formula & system & method & remark & mean abs(C_Q) of Ga-71 over all sites [MHz] & mean absolute ⁷¹Ga quadrupolar coupling constant C_Q over the 22 sites coordinated by 4 O atoms [MHz] \\
\hline
amorphous InGaZnO4 of low density (4.75 g/cm³) & 24 Ga atoms, defect-free, quenched sample 4 & r²SCAN with semicore states & such values missed their lab check; a learned potential made the glass & 20.2 & 20.8 \\